First-principles data

As2Ca6Mg2Te5 (space group R-3m, no. 166) / r2SCAN+rVV10 / density 4.13 g/cm³ / energy above competing phases 5 meV/atom / cohesive energy 4.03 eV/atom